Calculated properties

Formula  System  Method  Remark  Gibbs energy of the intermediate relative to the separated reactants (with the bond broken and no new group other than water on the metal, 25 °C) [kJ/mol]
the aqueous cleavage of the Ga-As bond of Ga(OH)2(H2O)-AsH2 (a cluster model of GaAs) by OH⁻  3 further explicit waters, etchant at 1 mol/L, hydrolysis  ωB97M-V/C-PCM//B3LYP-D4  this method missed its lab check; includes the metal's uptake of water; the metal may hold too few waters  0.9